RuSi (Pm-3m), Ar trapped at a vacancy of Si, Ar next to 8 Ru and 6 Si
functional: r²SCAN
Ar Bader charge: -0.20 e
Ar Bader volume: 12.7 Å3

Ir (Fm-3m), Ar migration by the interstitial mechanism, at the highest saddle for diffusion in three dimensions, Ar next to 4 Ir, host Ir displaced off the lattice sites
functional: r²SCAN
Ar Bader charge: -0.13 e
Ar Bader volume: 10.9 Å3

Mo3Al (Pm-3n), Ar trapped at a vacancy of Al, Ar next to 12 Mo
functional: r²SCAN
Ar Bader charge: -0.33 e
Ar Bader volume: 14.1 Å3